Calculated properties

According to SevenNet-0 (machine-learned potential), Mo1 Ru4 Sc3 in P4/mmm has a volume of 16.1 Å³/atom.

At the rVV10 level, CrF6 in R-3 (at 4 GPa) shows a volume of 11.0 Å³/atom.

At the PBEsol level, Be3 Cd1 Se7 Zn3 in R3m shows a formation energy of -0.65 eV/atom.

According to r2SCAN+rVV10, Cd2 Mg2 S5 Zn1 in I-4m2 (remark: doubtful: it includes the strain energy of another functional's geometry) has a formation energy of -1.19 eV/atom.